Simulation summary

At the PBEsol level, Ti3Ir2ZnGaAl2 [Amm2, #38] shows a cell volume per atom of 14.9 Å^3/atom. According to r2SCAN, Ag3PS4 [I-42m, #121] has a ΔEf of -0.27 eV/atom. According to r²SCANh, Ga7P3As3Sb [R3m, #160] ([0001] axis strained uniaxially by -1.2%) has a cell volume per atom of 22.2 Å^3/atom. According to PET-OMat-S+D3(BJ) (machine-learned potential), In2Al3GaAs4P2 [Cm] (at 4 GPa) (remark: without LO-TO splitting) has a highest-frequency Γ mode without LO–TO splitting of 420 1/cm.